[r2SCAN+rVV10] CdBeTe2 (P-42c): density = 5.60 g/cm³, energy above competing phases = 39 meV/atom, cohesive energy = 3.01 eV/atom
[r²SCAN] MoWO6 (Pc, #7): density = 5.91 g/cm³, energy above competing phases = 4 meV/atom, cohesive energy = 6.02 eV/atom
[r²SCAN] trirutile Ta2MgO6: density = 7.82 g/cm³, energy above competing phases = -43 meV/atom, cohesive energy = 6.96 eV/atom
[rev-vdW-DF2] InO (I4/mmm, #139): density = 5.87 g/cm³, energy above competing phases = 15 meV/atom
[r²SCAN] Ti3CN (P3112, #151): density = 4.81 g/cm³, cohesive energy = 6.58 eV/atom, states at Fermi level = 0.491 per eV per atom
[r²SCAN] Ga5Bi3O12 (Ia-3d, #230): density = 7.88 g/cm³, energy above competing phases = 25 meV/atom, cohesive energy = 4.54 eV/atom
[r2SCAN+rVV10] GaBe2HgCuTe5 (P21, #4): density = 6.24 g/cm³, energy above competing phases = 29 meV/atom
[HSEsol] In17AgSb6S36 (Pm, #6): density = 4.76 g/cm³